DFT results

Q: What does LC-ωPBE give for a Si dangling bond back-bonded to three Si atoms near the HfSiO$_{4}$/Si(001) interface (0.6 Å into the Si from interface 1, the upper (001) face of Si against HfSiO4, total charge 0, reaction: Si• + H2 → Si-H + H) (remark: one path at one site in one model; the same calculation in HSE06 missed its lab check)?
A: The ΔE(∞), reactants and products each at infinite separation is 0.98 eV.

Q: What does r²SCAN+rVV10 give for monolayer In$_{2}$Te$_{3}$ in the α-In$_{2}$Se$_{3}$ structure (uniform polarization reversal at fixed lattice, starting with the fourfold metal below and sixfold above, s is the path length over all atoms) (remark: not checked against measurements)?
A: The vacuum-to-vacuum electrostatic potential step (top minus bottom, s = 2.13 Å) is -0.47 V, the vacuum-to-vacuum electrostatic potential step (top minus bottom, s = 2.43 Å) is -0.29 V and the vacuum-to-vacuum electrostatic potential step (top minus bottom, s = 2.71 Å) is 0.00 V.

Q: What does ωB97M-V//ωB97X-D3(BJ) give for the gas-phase dissociative electron attachment e⁻ + Sc(OH)(OEt)2 → Sc(OH)(OEt) + OEt⁻ (remark: not checked against measurements)?
A: The thermodynamic energy threshold E$_{thr}$ at 0 K is 3.28 eV.

Q: What does BEEF-vdW on rev-vdW-DF2 geometries give for an ordered monolayer of the phosphonic acid C7H9O3P (R-PO(OH)2 → RPO3H* + ½ H2, R = benzyl) on bare Pt(111) (4.28 molecules per nm², 2 per cell) (remark: this kind of calculation missed its lab check; such changes were mostly too negative)?
A: The overlayer-induced change in work function ΔW is -1.65 eV.

Q: What does r2SCAN give for an O atom (bonded to 1 In, 1 Ga and 2 Zn; 3.60 Å from the defect) at an O vacancy holding one H (charge -1; as H on metal; the missing O was bonded to 2 In and 1 Ga; nearest metals Ga at 1.6 Å, In at 1.6 Å, In at 2.8 Å, Ga at 3.2 Å and Zn at 3.5 Å) in amorphous In-Ga-Zn oxide (In:Ga:Zn = 2:1:2) (remark: not checked against measurements; a learned potential made the glass; it may ionize in a larger cell; metals trap two of the electrons, and in HSE06 such forms are almost never as stable as charge +1; without the cell's charged background, about 0.2 eV higher per unit of positive charge; with the core hole its sign may differ)?
A: The initial-state O 1s core-level binding energy shift relative to the O average in the defect-free film is 0.05 eV and the O 1s binding energy shift without final-state effects, relative to the same atom in the absence of the defect is -0.34 eV.

Q: What does r²SCAN on r²SCAN+rVV10 geometries give for one N2 molecule in amorphous Sc2O3 (at one cell's bottleneck, in a ring of 5 Sc and 5 O atoms, centred 1.63 Å from the nearest atom of the undisturbed glass, closest contact N to O 2.22 Å) (remark: not checked against measurements; a learned potential made the glass; bonds of the glass change; for the intact gas, which may also react with the glass; a lower path may be missing)?
A: The gas permeation barrier, taken as the maximum insertion energy along the easiest path through the glass with respect to the free gas is 4.92 eV and the activation energy for diffusion, from the most stable site to the top of the easiest path through the glass is 2.75 eV.

Task: estimate the r²SCAN+rVV10 result for a bilayer of GaSe-type GaInSe2 (Se-Ga-In-Se from the bottom) on GaSe-type GaInSe2 (Se-In-Ga-Se from the bottom) with its upper layer shifted 7/12 of the cell's long diagonal from AbbA AccA stacking (sites lettered from the bottom, anions in capitals, AbbA BaaB is at 1/3) (remark: not checked against measurements).
Answer: energy relative to AbbA BaaB stacking 8.74 meV per unit cell and interlayer spacing d (between the facing atomic planes) 3.286 angstrom

Task: estimate the transition-state theory on HSE06-D3(BJ)//r²SCAN+rVV10 result for the reaction O-Ni(iPr-amd)* + H2S → O-Ni(SH)* + HiPr-amd (co-reactant's ligand exchange; following O-H* + Ni(iPr-amd)2 → O-Ni(iPr-amd)* + HiPr-amd; the grafted Ni is bonded to one O and one OH of the surface; iPr-amd = N,N'-diisopropylacetamidinato) on hydroxylated α-cristobalite SiO$_{2}$(101) with 4.9 single silanols per nm² (1.63 nm² cell) (remark: r2SCAN+rVV10 missed its lab check on barriers; a lower path may exist; a spin crossing wasn't calculated; the reference surface isn't in its lowest form; the reference surface relaxed to a lower form).
Answer: log k (base 10, s⁻¹) referenced to the adsorbed state, T = 300 °C 6.3 and log k (base 10, s⁻¹) referenced to the adsorbed state, T = 400 °C 7.2